When Cd3Hg3Se2Te4 (Cm) is calculated with optB88-vdW (remark: doubtful: it includes the strain energy of another functional's geometry), the ΔHf is -0.26 eV atom⁻¹.
When intermetallic Ti4VIr3 (I4/mmm) is calculated with LAK (remark: doubtful: it includes the strain energy of another functional's geometry), the ΔHf is -0.87 eV atom⁻¹.